| Formula | Case | Functional | Remark | Result |
|---|---|---|---|---|
| Pca2₁ Hf0.5Zr0.5O2 with 6.25% Gd on cation sites and 3.12% F on anion sites | no applied stress, random alloy modelled by one Hf15Zr15Gd2O62F2 SQS, single-domain, axis convention: 1 the longest axis, 3 parallel to P on the fluorite-referenced branch | r²SCAN+rVV10 | not checked against measurements | elastic constant C11 375 GPa; elastic constant C22 388 GPa; elastic constant C33 376 GPa; elastic constant C23 129 GPa; elastic constant C13 113 GPa; elastic constant C12 149 GPa |
| wurtzite-structure GaN with 12.5% anion-site occupancy by oxygen and 4.17% charge-compensating metal-site vacancies | unstrained single-domain Ga46N42O6 supercell | HSE | not checked against measurements | elastic constant C11 329 GPa; elastic constant C12 122 GPa; elastic constant C13 89 GPa; elastic constant C33 362 GPa; elastic constant C44 91 GPa |
| wz-AlN with a cation-site B concentration of 4.17% | stress-free, Al46B2N48 SQS supercell, one configuration, monodomain | LDA | not checked against measurements | elastic constant C11 404 GPa; elastic constant C12 146 GPa; elastic constant C13 115 GPa; elastic constant C33 379 GPa; elastic constant C44 118 GPa |
| polar Pca2₁ Hf0.5Zr0.5O2 containing Tb on 12.5% of cation sites together with compensating O-site vacancies on 3.12% of O sites | no applied stress, random alloy modelled by one Hf14Zr14Tb4O62 SQS, single-domain, axis convention: 1 the longest axis, 3 parallel to P on the fluorite-referenced branch | HSE | not checked against measurements | elastic constant C11 310 GPa; elastic constant C22 381 GPa; elastic constant C33 384 GPa; elastic constant C23 130 GPa; elastic constant C13 101 GPa; elastic constant C12 132 GPa |
| wurtzite GaN with Li on 12.5% of the cation sites and Hf on 25% of the cation sites | stress-free, one quasi-random Ga30Hf12Li6N48 cell, single domain | r²SCAN | not checked against measurements | elastic constant C11 256 GPa; elastic constant C12 117 GPa; elastic constant C13 105 GPa; elastic constant C33 164 GPa; elastic constant C44 76 GPa |
| polar orthorhombic (Pca21) ZrO2 | (101) film at +2% biaxial strain, single domain, axis 1 the long one and 3 along the polarization as counted from fluorite | GGA-PBEsol | not checked against measurements | elastic constant C11 305 GPa; elastic constant C22 373 GPa; elastic constant C33 358 GPa; elastic constant C23 115 GPa; elastic constant C13 88 GPa; elastic constant C12 105 GPa |
| w-AlN with 6.25% Zr and 2.08% compensating vacancies on the cation sublattice | (0001) film, +1% biaxial strain, one Al44Zr3N48 SQS, single-domain | LDA | not checked against measurements | elastic constant C11 344 GPa; elastic constant C12 135 GPa; elastic constant C13 116 GPa; elastic constant C33 277 GPa; elastic constant C44 113 GPa |
| Si-doped polar orthorhombic HfO2 (Pca2₁) with Si on 6.25% of cation sites | no applied stress, random alloy modelled by one Hf30Si2O64 SQS, single-domain, axis convention: 1 the longest axis, 3 parallel to P on the fluorite-referenced branch | GGA-PBEsol | not checked against measurements | elastic constant C11 297 GPa; elastic constant C22 374 GPa; elastic constant C33 372 GPa; elastic constant C23 133 GPa; elastic constant C13 87 GPa; elastic constant C12 122 GPa |
| Sn-doped polar orthorhombic ZrO2 (Pca2₁) with Sn on 3.12% of cation sites | no applied stress, random alloy modelled by one Zr31SnO64 SQS, single-domain, axis convention: 1 the longest axis, 3 parallel to P on the fluorite-referenced branch | GGA-PBEsol | not checked against measurements | elastic constant C11 351 GPa; elastic constant C22 372 GPa; elastic constant C33 360 GPa; elastic constant C23 123 GPa; elastic constant C13 104 GPa; elastic constant C12 139 GPa |
| polar Pca2₁ ZrO2 containing Mg on 9.38% of cation sites together with compensating O-site vacancies on 4.69% of O sites | no applied stress, random alloy modelled by one Zr29Mg3O61 SQS, single-domain, axis convention: 1 the longest axis, 3 parallel to P on the fluorite-referenced branch | HSE | not checked against measurements; a more distorted form of the stress-free polar phase is lower | elastic constant C11 298 GPa; elastic constant C22 373 GPa; elastic constant C33 366 GPa; elastic constant C23 119 GPa; elastic constant C13 82 GPa; elastic constant C12 114 GPa |
| Al,Ta-codoped polar orthorhombic HfO2 (Pca2₁) with 6.25% Al and 6.25% Ta on the cation sites | no applied stress, random alloy modelled by one Hf28Al2Ta2O64 SQS, single-domain, axis convention: 1 the longest axis, 3 parallel to P on the fluorite-referenced branch | LDA | not checked against measurements | elastic constant C11 389 GPa; elastic constant C22 408 GPa; elastic constant C33 403 GPa; elastic constant C23 138 GPa; elastic constant C13 118 GPa; elastic constant C12 152 GPa |
| polar Pca2₁ HfO2 containing Ba on 3.12% of cation sites together with compensating O-site vacancies on 1.56% of O sites | (111) film, -3% biaxial strain, Hf31BaO63 SQS cell, single domain, axis 1 = long axis, axis 3 ∥ P (fluorite reference) | LDA | not checked against measurements | elastic constant C11 459 GPa; elastic constant C22 393 GPa; elastic constant C33 356 GPa; elastic constant C23 132 GPa; elastic constant C13 153 GPa; elastic constant C12 198 GPa |
| Ce-doped polar orthorhombic ZrO2 (Pca2₁) with Ce on 6.25% of cation sites | (001) film, +2% biaxial strain, Zr30Ce2O64 SQS cell, single domain, axis 1 = long axis, axis 3 ∥ P (fluorite reference) | LDA | not checked against measurements | elastic constant C11 302 GPa; elastic constant C22 365 GPa; elastic constant C33 332 GPa; elastic constant C23 117 GPa; elastic constant C13 97 GPa; elastic constant C12 107 GPa |
| wurtzite AlN doped with Y (8.33% of all cation sites), with the dopants restricted to alternating c-planes | unstrained single-domain Al44Y4N48 supercell | r²SCAN | not checked against measurements | elastic constant C11 357 GPa; elastic constant C12 138 GPa; elastic constant C13 110 GPa; elastic constant C33 341 GPa; elastic constant C44 107 GPa |
| polar orthorhombic (Pca21) HfO2 with Y on 6.25% of the cation sites, Ti on 3.12% of the cation sites and compensating vacancies on 1.56% of the O sites | stress-free, one quasi-random Hf29Y2TiO63 cell, single domain, axis 1 the long one and 3 along the polarization as counted from fluorite | r²SCAN | not checked against measurements | elastic constant C11 358 GPa; elastic constant C22 394 GPa; elastic constant C33 399 GPa; elastic constant C23 130 GPa; elastic constant C13 108 GPa; elastic constant C12 139 GPa |
| wz-GaN with a cation-site Er concentration of 33.3% | stress-free, Ga32Er16N48 SQS supercell, one configuration, monodomain | r²SCAN+rVV10 | not checked against measurements | elastic constant C11 245 GPa; elastic constant C12 131 GPa; elastic constant C13 120 GPa; elastic constant C33 221 GPa; elastic constant C44 65 GPa |
| wz-AlN with a cation-site Yb concentration of 16.7% | stress-free, Al40Yb8N48 SQS supercell, one configuration, monodomain | LDA | not checked against measurements | elastic constant C11 324 GPa; elastic constant C12 146 GPa; elastic constant C13 128 GPa; elastic constant C33 276 GPa; elastic constant C44 97 GPa |
| wurtzite AlN with Li on 8.33% of the cation sites and Si on 16.7% of the cation sites | stress-free, one quasi-random Al36Si8Li4N48 cell, single domain | GGA-PBEsol | not checked against measurements | elastic constant C11 353 GPa; elastic constant C12 123 GPa; elastic constant C13 97 GPa; elastic constant C33 340 GPa; elastic constant C44 105 GPa |
| wurtzite Al0.83Sc0.17N with Lu on 2.08% of the cation sites | stress-free, one quasi-random Al39Sc8LuN48 cell, single domain | GGA-PBEsol | not checked against measurements | elastic constant C11 322 GPa; elastic constant C12 141 GPa; elastic constant C13 124 GPa; elastic constant C33 255 GPa; elastic constant C44 97 GPa |
| Pca2_1 Hf0.5Zr0.5O2:Ge with 6.25% Ge on the cation sublattice and 1.56% uncompensated O vacancies on the O sublattice | no applied stress, random alloy modelled by one Hf15Zr15Ge2O63 SQS, single-domain, axis convention: 1 the longest axis, 3 parallel to P on the fluorite-referenced branch | r²SCAN+rVV10 | not checked against measurements | elastic constant C11 346 GPa; elastic constant C22 369 GPa; elastic constant C33 362 GPa; elastic constant C23 121 GPa; elastic constant C13 100 GPa; elastic constant C12 130 GPa |
| aluminum- and cerium-doped Pca2_1 HfO2 with the two dopants on 6.25% and 3.12% of the cation sites respectively and 1.56% of the O sites vacant for charge compensation | no applied stress, random alloy modelled by one Hf29Al2CeO63 SQS, single-domain, axis convention: 1 the longest axis, 3 parallel to P on the fluorite-referenced branch | r²SCAN+rVV10 | not checked against measurements | elastic constant C11 357 GPa; elastic constant C22 398 GPa; elastic constant C33 385 GPa; elastic constant C23 133 GPa; elastic constant C13 112 GPa; elastic constant C12 145 GPa |
| polar Pca2₁ Hf0.75Zr0.25O2 containing La on 12.5% of cation sites together with compensating O-site vacancies on 3.12% of O sites | no applied stress, random alloy modelled by one Hf21Zr7La4O62 SQS, single-domain, axis convention: 1 the longest axis, 3 parallel to P on the fluorite-referenced branch | r²SCAN+rVV10 | not checked against measurements | elastic constant C11 313 GPa; elastic constant C22 354 GPa; elastic constant C33 346 GPa; elastic constant C23 137 GPa; elastic constant C13 140 GPa; elastic constant C12 129 GPa |
| wurtzite AlN with Ga on 16.7% of the cation sites and La on 16.7% of the cation sites | stress-free, one quasi-random Al32Ga8La8N48 cell, single domain | HSE | not checked against measurements | elastic constant C11 280 GPa; elastic constant C12 124 GPa; elastic constant C13 101 GPa; elastic constant C33 307 GPa; elastic constant C44 79 GPa |
| yttrium- and gadolinium-doped Pca2_1 HfO2 with the two dopants on 6.25% and 6.25% of the cation sites respectively and 3.12% of the O sites vacant for charge compensation | no applied stress, random alloy modelled by one Hf28Y2Gd2O62 SQS, single-domain, axis convention: 1 the longest axis, 3 parallel to P on the fluorite-referenced branch | LDA | not checked against measurements | elastic constant C11 349 GPa; elastic constant C22 390 GPa; elastic constant C33 391 GPa; elastic constant C23 140 GPa; elastic constant C13 128 GPa; elastic constant C12 160 GPa |